Relaxed structures from a DFT study of TiCl4 adsorbed on Al-terminated Al3Ti(110) precovered with 10.0 Cl per nm²

They can include metastable forms and reference structures, such as a clean host or a free molecule. Learned potentials proposed many of the starting structures, and made any amorphous part.

A slab (Al66Cl18Ti19), relaxed in rev-vdW-DF2 with the first 48 atoms held:
103
Lattice="10.842 0 0 -2.7105 12.9145 0 0 0 30" pbc="T T F"
Al 1.355 2.152 6
Al 4.066 2.152 6
Al 6.776 2.152 6
Al 9.487 2.152 6
Al -1.355 6.457 6
Al 1.355 6.457 6
Al 4.066 6.457 6
Al 6.776 6.457 6
Al -1.355 10.762 6
Al 1.355 10.762 6
Al 4.066 10.762 6
Al 6.776 10.762 6
Al 0 0 7.355
Ti 2.711 0 7.355
Al 5.421 0 7.355
Ti 8.132 0 7.355
Ti 0 4.305 7.355
Al 2.71 4.305 7.355
Ti 5.421 4.305 7.355
Al 8.132 4.305 7.355
Al 0 8.61 7.355
Ti 2.711 8.61 7.355
Al 5.421 8.61 7.355
Ti 8.131 8.61 7.355
Al 1.355 2.152 8.71
Al 4.066 2.152 8.71
Al 6.776 2.152 8.71
Al 9.487 2.152 8.71
Al -1.355 6.457 8.71
Al 1.355 6.457 8.71
Al 4.066 6.457 8.71
Al 6.776 6.457 8.71
Al -1.355 10.762 8.71
Al 1.355 10.762 8.71
Al 4.066 10.762 8.71
Al 6.776 10.762 8.71
Ti 0 0 10.066
Al 2.711 0 10.066
Ti 5.421 0 10.066
Al 8.132 0 10.066
Al 0 4.305 10.066
Ti 2.71 4.305 10.066
Al 5.421 4.305 10.066
Ti 8.132 4.305 10.066
Ti 0 8.61 10.066
Al 2.711 8.61 10.066
Ti 5.421 8.61 10.066
Al 8.131 8.61 10.066
Al 4.084 2.171 11.408
Al 6.758 2.169 11.409
Al 4.07 6.43 11.425
Al -1.359 6.484 11.423
Al 1.356 6.458 11.404
Al 6.776 6.457 11.443
Al -1.374 10.743 11.404
Al 6.793 10.744 11.41
Al 1.375 2.156 11.49
Al 9.473 2.151 11.485
Al 1.336 10.757 11.489
Al 4.079 10.761 11.485
Ti 8.131 -0.001 12.783
Al 5.417 0.073 12.796
Ti 0 4.332 12.763
Ti 5.422 4.319 12.803
Al 8.133 4.337 12.775
Al 2.708 4.369 12.779
Al 0.005 8.543 12.774
Ti 2.713 8.582 12.766
Al 5.42 8.573 12.779
Ti 8.132 8.595 12.802
Al 8.135 12.837 12.794
Ti 0.001 12.913 12.788
Al 3.699 2.206 14.036
Al 7.113 2.184 14.046
Al -0.988 10.705 14.026
Al 6.441 10.728 14.049
Al 9.493 6.346 14.233
Al 1.358 6.443 14.206
Al 4.063 6.565 14.25
Al 6.777 6.46 14.27
Cl -0.002 2.982 14.813
Cl 2.708 9.926 14.823
Al 1.522 0.923 14.938
Al 9.326 0.943 14.922
Al 1.185 11.983 14.945
Al 4.227 11.974 14.922
Cl 5.41 3.279 15.258
Cl 8.155 9.638 15.26
Cl 2.729 5.594 15.944
Cl -0.019 7.376 15.902
Cl 8.12 5.543 15.983
Cl 5.451 7.362 16.003
Cl 2.702 2.11 16.44
Cl 8.124 2.108 16.427
Cl 5.435 10.803 16.419
Cl -0.007 0.128 16.492
Cl 0.014 10.828 16.47
Cl 2.725 12.792 16.489
Cl 0.016 4.534 18.316
Cl 1.791 7.577 19.029
Cl 9.046 7.559 19.036
Ti 0.006 6.397 19.46
Cl 0.012 5.89 21.579

A slab (Al66Cl18Ti19), relaxed in rev-vdW-DF2 with the first 48 atoms held:
103
Lattice="10.842 0 0 -2.7105 12.9145 0 0 0 30" pbc="T T F"
Al 1.355 2.152 6
Al 4.066 2.152 6
Al 6.776 2.152 6
Al 9.487 2.152 6
Al -1.355 6.457 6
Al 1.355 6.457 6
Al 4.066 6.457 6
Al 6.776 6.457 6
Al -1.355 10.762 6
Al 1.355 10.762 6
Al 4.066 10.762 6
Al 6.776 10.762 6
Al 0 0 7.355
Ti 2.711 0 7.355
Al 5.421 0 7.355
Ti 8.132 0 7.355
Ti 0 4.305 7.355
Al 2.71 4.305 7.355
Ti 5.421 4.305 7.355
Al 8.132 4.305 7.355
Al 0 8.61 7.355
Ti 2.711 8.61 7.355
Al 5.421 8.61 7.355
Ti 8.131 8.61 7.355
Al 1.355 2.152 8.71
Al 4.066 2.152 8.71
Al 6.776 2.152 8.71
Al 9.487 2.152 8.71
Al -1.355 6.457 8.71
Al 1.355 6.457 8.71
Al 4.066 6.457 8.71
Al 6.776 6.457 8.71
Al -1.355 10.762 8.71
Al 1.355 10.762 8.71
Al 4.066 10.762 8.71
Al 6.776 10.762 8.71
Ti 0 0 10.066
Al 2.711 0 10.066
Ti 5.421 0 10.066
Al 8.132 0 10.066
Al 0 4.305 10.066
Ti 2.71 4.305 10.066
Al 5.421 4.305 10.066
Ti 8.132 4.305 10.066
Ti 0 8.61 10.066
Al 2.711 8.61 10.066
Ti 5.421 8.61 10.066
Al 8.131 8.61 10.066
Al -1.362 10.812 11.338
Al 4.042 2.119 11.367
Al 6.774 2.133 11.359
Al -1.349 6.494 11.38
Al 6.792 10.798 11.373
Al 1.332 2.141 11.462
Al 9.47 2.159 11.473
Al 4.071 6.388 11.527
Al 1.386 6.46 11.451
Al 1.345 10.739 11.516
Al 4.091 10.72 11.516
Al 6.797 6.427 11.618
Ti 8.169 0.024 12.731
Al 2.677 4.164 12.737
Ti -0.072 4.349 12.674
Al 0.009 0.002 12.8
Ti 2.695 0.009 12.771
Ti 5.4 4.163 12.805
Al 8.093 4.181 12.778
Al 5.527 8.64 12.782
Al -0.092 8.676 12.778
Ti 8.155 8.692 12.798
Al 2.73 12.884 12.784
Ti 2.694 8.582 12.861
Al -1.287 10.822 13.942
Al 9.146 6.301 14.035
Al 6.742 10.795 14.049
Al 4.028 2.076 14.073
Al 6.812 2.091 14.051
Al 1.147 5.963 14.242
Al 3.931 5.846 14.353
Al 9.317 1.228 14.785
Cl 0.071 3.055 14.795
Cl 4.354 8.012 14.841
Al 1.569 1.109 14.894
Cl 1.009 8.154 14.894
Cl 2.746 10.461 14.873
Al 1.036 12.086 15.04
Al 4.454 12.11 14.965
Cl 5.753 4.954 15.229
Al 7.975 8.427 15.399
Cl 7.953 2.592 16.087
Cl 2.47 5.623 16.147
Cl 3.063 2.326 16.235
Cl 9.406 5.822 16.298
Cl 5.829 10.822 16.332
Cl 5.817 0.173 16.474
Cl -0.034 0.459 16.469
Cl 6.622 7.556 17.008
Cl 0.212 11.723 16.998
Cl -1.497 9.048 17.071
Ti 8.607 7.086 18.536
Cl 7.681 5.165 19.092
Cl -0.144 6.839 19.192
Cl 7.822 8.435 20.074

A slab (Al66Cl18Ti19), relaxed in rev-vdW-DF2 with the first 48 atoms held:
103
Lattice="10.842 0 0 -2.7105 12.9145 0 0 0 30" pbc="T T F"
Al 1.355 2.152 6
Al 4.066 2.152 6
Al 6.776 2.152 6
Al 9.487 2.152 6
Al -1.355 6.457 6
Al 1.355 6.457 6
Al 4.066 6.457 6
Al 6.776 6.457 6
Al -1.355 10.762 6
Al 1.355 10.762 6
Al 4.066 10.762 6
Al 6.776 10.762 6
Al 0 0 7.355
Ti 2.711 0 7.355
Al 5.421 0 7.355
Ti 8.132 0 7.355
Ti 0 4.305 7.355
Al 2.71 4.305 7.355
Ti 5.421 4.305 7.355
Al 8.132 4.305 7.355
Al 0 8.61 7.355
Ti 2.711 8.61 7.355
Al 5.421 8.61 7.355
Ti 8.131 8.61 7.355
Al 1.355 2.152 8.71
Al 4.066 2.152 8.71
Al 6.776 2.152 8.71
Al 9.487 2.152 8.71
Al -1.355 6.457 8.71
Al 1.355 6.457 8.71
Al 4.066 6.457 8.71
Al 6.776 6.457 8.71
Al -1.355 10.762 8.71
Al 1.355 10.762 8.71
Al 4.066 10.762 8.71
Al 6.776 10.762 8.71
Ti 0 0 10.066
Al 2.711 0 10.066
Ti 5.421 0 10.066
Al 8.132 0 10.066
Al 0 4.305 10.066
Ti 2.71 4.305 10.066
Al 5.421 4.305 10.066
Ti 8.132 4.305 10.066
Ti 0 8.61 10.066
Al 2.711 8.61 10.066
Ti 5.421 8.61 10.066
Al 8.131 8.61 10.066
Al 4.083 2.174 11.408
Al 6.758 2.17 11.405
Al 4.07 6.432 11.425
Al -1.358 6.482 11.421
Al 1.356 6.458 11.406
Al 6.777 6.457 11.439
Al -1.374 10.744 11.408
Al 6.794 10.746 11.41
Al 1.376 2.161 11.49
Al 9.474 2.153 11.483
Al 1.336 10.758 11.491
Al 4.079 10.764 11.485
Ti 2.71 0.004 12.785
Ti 8.133 0.005 12.786
Al 5.419 0.08 12.794
Ti 0.002 4.333 12.768
Ti 5.421 4.321 12.801
Al 8.135 4.339 12.766
Al 2.707 4.385 12.785
Al 0.007 8.549 12.781
Ti 2.713 8.582 12.765
Al 5.418 8.582 12.776
Ti 8.133 8.598 12.8
Al 8.134 12.847 12.796
Al 3.7 2.218 14.038
Al 7.116 2.189 14.037
Al -0.991 10.713 14.035
Al 6.438 10.738 14.047
Al 9.496 6.385 14.222
Al 1.359 6.467 14.226
Al 6.776 6.479 14.248
Al 4.064 6.575 14.255
Cl -0.016 3 14.825
Cl 2.717 9.939 14.817
Al 1.523 0.928 14.931
Al 9.323 0.947 14.936
Al 1.19 11.989 14.931
Al 4.228 11.982 14.931
Cl 5.428 3.284 15.258
Cl 8.138 9.646 15.256
Cl 8.112 5.473 15.913
Cl 2.743 5.617 15.963
Cl -0.04 7.311 15.955
Cl 5.478 7.366 16
Cl 2.707 2.136 16.421
Cl 0.006 10.798 16.431
Cl 5.431 10.821 16.436
Cl 0.011 0.129 16.491
Cl 8.125 2.07 16.464
Cl 2.707 12.795 16.49
Cl 8.194 7.886 18.683
Cl -0.849 4.767 18.818
Cl 6.395 4.771 18.914
Ti 8.213 5.848 19.479
Cl 8.272 5.976 21.653

A slab (Al66Cl18Ti19), relaxed in rev-vdW-DF2 with the first 48 atoms held:
103
Lattice="10.842 0 0 -2.7105 12.9145 0 0 0 30" pbc="T T F"
Al 1.355 2.152 6
Al 4.066 2.152 6
Al 6.776 2.152 6
Al 9.487 2.152 6
Al -1.355 6.457 6
Al 1.355 6.457 6
Al 4.066 6.457 6
Al 6.776 6.457 6
Al -1.355 10.762 6
Al 1.355 10.762 6
Al 4.066 10.762 6
Al 6.776 10.762 6
Al 0 0 7.355
Ti 2.711 0 7.355
Al 5.421 0 7.355
Ti 8.132 0 7.355
Ti 0 4.305 7.355
Al 2.71 4.305 7.355
Ti 5.421 4.305 7.355
Al 8.132 4.305 7.355
Al 0 8.61 7.355
Ti 2.711 8.61 7.355
Al 5.421 8.61 7.355
Ti 8.131 8.61 7.355
Al 1.355 2.152 8.71
Al 4.066 2.152 8.71
Al 6.776 2.152 8.71
Al 9.487 2.152 8.71
Al -1.355 6.457 8.71
Al 1.355 6.457 8.71
Al 4.066 6.457 8.71
Al 6.776 6.457 8.71
Al -1.355 10.762 8.71
Al 1.355 10.762 8.71
Al 4.066 10.762 8.71
Al 6.776 10.762 8.71
Ti 0 0 10.066
Al 2.711 0 10.066
Ti 5.421 0 10.066
Al 8.132 0 10.066
Al 0 4.305 10.066
Ti 2.71 4.305 10.066
Al 5.421 4.305 10.066
Ti 8.132 4.305 10.066
Ti 0 8.61 10.066
Al 2.711 8.61 10.066
Ti 5.421 8.61 10.066
Al 8.131 8.61 10.066
Al 4.084 2.172 11.405
Al 6.758 2.171 11.409
Al 4.069 6.431 11.425
Al -1.36 6.485 11.425
Al 1.355 6.458 11.405
Al 6.776 6.458 11.443
Al -1.374 10.742 11.405
Al 6.793 10.743 11.408
Al 1.375 2.158 11.491
Al 9.473 2.153 11.485
Al 1.335 10.756 11.489
Al 4.078 10.762 11.485
Ti 8.129 0 12.781
Al 5.417 0.076 12.793
Ti -0.001 4.337 12.764
Ti 5.42 4.32 12.804
Al 8.133 4.343 12.777
Al 2.705 4.377 12.781
Al 0.004 8.54 12.781
Ti 2.711 8.583 12.766
Al 5.418 8.574 12.777
Ti 8.131 8.595 12.803
Al 8.132 12.835 12.789
Ti 0 12.912 12.78
Al 3.698 2.209 14.03
Al 7.115 2.185 14.044
Al -0.988 10.706 14.029
Al 6.436 10.731 14.043
Al 1.352 6.459 14.221
Al 4.061 6.566 14.247
Al 9.49 6.352 14.251
Al 6.776 6.46 14.271
Cl -0.004 2.976 14.803
Cl 2.712 9.933 14.82
Al 1.515 0.921 14.918
Al 9.323 0.936 14.922
Al 1.186 11.991 14.933
Al 4.224 11.977 14.923
Cl 5.416 3.282 15.257
Cl 8.142 9.646 15.257
Cl 2.732 5.603 15.946
Cl -0.029 7.332 15.949
Cl 8.103 5.538 15.995
Cl 5.447 7.374 15.996
Cl 2.713 2.113 16.41
Cl 8.123 2.097 16.43
Cl 0.006 10.822 16.447
Cl 5.43 10.822 16.432
Cl 0 0.133 16.488
Cl 2.713 12.797 16.487
Cl -0.004 4.227 18.207
Cl 3.383 4.303 19.343
Cl 1.39 1.363 19.817
Ti 1.376 3.546 19.753
Cl 0.705 4.314 21.678

A slab (Al66Cl18Ti19), relaxed in rev-vdW-DF2 with the first 48 atoms held:
103
Lattice="10.842 0 0 -2.7105 12.9145 0 0 0 30" pbc="T T F"
Al 1.355 2.152 6
Al 4.066 2.152 6
Al 6.776 2.152 6
Al 9.487 2.152 6
Al -1.355 6.457 6
Al 1.355 6.457 6
Al 4.066 6.457 6
Al 6.776 6.457 6
Al -1.355 10.762 6
Al 1.355 10.762 6
Al 4.066 10.762 6
Al 6.776 10.762 6
Al 0 0 7.355
Ti 2.711 0 7.355
Al 5.421 0 7.355
Ti 8.132 0 7.355
Ti 0 4.305 7.355
Al 2.71 4.305 7.355
Ti 5.421 4.305 7.355
Al 8.132 4.305 7.355
Al 0 8.61 7.355
Ti 2.711 8.61 7.355
Al 5.421 8.61 7.355
Ti 8.131 8.61 7.355
Al 1.355 2.152 8.71
Al 4.066 2.152 8.71
Al 6.776 2.152 8.71
Al 9.487 2.152 8.71
Al -1.355 6.457 8.71
Al 1.355 6.457 8.71
Al 4.066 6.457 8.71
Al 6.776 6.457 8.71
Al -1.355 10.762 8.71
Al 1.355 10.762 8.71
Al 4.066 10.762 8.71
Al 6.776 10.762 8.71
Ti 0 0 10.066
Al 2.711 0 10.066
Ti 5.421 0 10.066
Al 8.132 0 10.066
Al 0 4.305 10.066
Ti 2.71 4.305 10.066
Al 5.421 4.305 10.066
Ti 8.132 4.305 10.066
Ti 0 8.61 10.066
Al 2.711 8.61 10.066
Ti 5.421 8.61 10.066
Al 8.131 8.61 10.066
Al 4.084 2.174 11.404
Al 6.76 2.172 11.408
Al 4.07 6.43 11.426
Al -1.359 6.483 11.425
Al 1.354 6.457 11.405
Al 6.777 6.457 11.443
Al -1.373 10.742 11.406
Al 6.794 10.744 11.408
Al 1.375 2.159 11.489
Al 9.474 2.153 11.485
Al 1.335 10.757 11.492
Al 4.079 10.762 11.485
Ti 2.71 0.004 12.777
Ti 8.133 0 12.782
Al 5.421 0.081 12.787
Ti -0.001 4.332 12.766
Ti 5.421 4.32 12.804
Al 8.134 4.341 12.778
Al 2.705 4.377 12.782
Al 0.004 8.537 12.782
Ti 2.711 8.578 12.764
Al 5.418 8.572 12.776
Ti 8.131 8.595 12.804
Al 8.135 12.839 12.793
Al 3.698 2.21 14.027
Al 7.117 2.184 14.043
Al -0.991 10.706 14.033
Al 6.436 10.73 14.042
Al 9.489 6.35 14.248
Al 1.356 6.456 14.222
Al 6.773 6.456 14.272
Al 4.061 6.564 14.254
Cl -0.003 2.982 14.82
Cl 2.716 9.936 14.805
Al 1.525 0.924 14.931
Al 9.328 0.936 14.925
Al 1.199 11.995 14.907
Al 4.229 11.979 14.925
Cl 5.41 3.267 15.257
Cl 8.125 9.63 15.256
Cl -0.027 7.31 15.95
Cl 8.1 5.54 15.996
Cl 2.738 5.59 15.954
Cl 5.446 7.383 15.995
Cl 2.703 2.095 16.445
Cl 8.121 2.089 16.434
Cl -0.013 10.79 16.384
Cl 5.425 10.827 16.44
Cl 0 0.117 16.487
Cl 2.7 12.779 16.487
Cl 2.635 8.797 18.294
Cl -0.798 8.694 19.303
Cl 1.112 11.696 19.738
Ti 1.176 9.512 19.753
Cl 1.781 8.844 21.737
